First-principles data

Q: What does DFT-HSE06 give for a Ge vacancy with added 4 H near the interface of pseudomorphic Si0.5Ge0.5 on Si(001) (3.5 Å deep in Si0.5Ge0.5, measured from interface 1) (remark: one site in one model; not checked against measurements)?
A: The reaction energy ΔE of passivation by atom exchange with H2 molecules, for a Fermi level in the middle of the Si0.5Ge0.5 band gap (ΔE < 0 if exothermic) is -1.81 eV.

Q: What does DFT-HSE06 give for C on N's site with added H near the interface of pseudomorphic Al0.25Ga0.75N on GaN(0001) (4.2 Å into the GaN from its (0001) gallium-face interface with Al0.25Ga0.75N (interface 1)) (remark: one site in one model; not checked against measurements)?
A: The reaction energy ΔE of passivation by atom exchange with H2 molecules, for a Fermi level in the middle of the GaN band gap (ΔE < 0 if exothermic) is -0.28 eV.